Simulation summary

Within rev-vdW-DF2, the band of the N-H stretch of hydrogen-bonded NH3 bonded to Ga (the 3rd highest in wavenumber of 3 such; 3 modes per cell) on GaN(0001) with 0.75 ML NH2 and 0.25 ML NH3 on the top-layer Ga atoms (1.0 nm² supercell) (remark: the slab has an unscreened polarization field) is found to have a harmonic wavenumber (intensity-weighted mean) of 2922 cm-1.
Within PBEsol, Cu_i migration in rhombohedral LaAlO3 in R-3c (path: the lowest for long-range travel, charge +1) (remark: an unconfirmed saddle; not checked against measurements) is found to have a migration barrier of 1.11 eV.